Calculated properties

- HfC2 [P6/mmm]: rSCAN DOS within ~0.2 eV of EF 0.259 states/eV per atom, average Fermi velocity 9.365 10⁵ m/s
- tetragonal PbTiO3 [P4mm], (110)-plane biaxial strain: -0.8%: GW (G₀W₀@PBE) computed band gap 3.51 eV